6-cation-layer brookite TiO2(001) slab in vacuum, hkl in the 9.2 × 5.4 × 5.1 Å cell setting, 7 H2O/50 Å² adsorbed on each face / LDA on r2SCAN+rVV10 geometries (remark: not checked against measurements; some molecules are loosely bound and turn easily; sensitive to the arrangement of H) / magnitude of the difference between its faces' vacuum levels 0.01 eV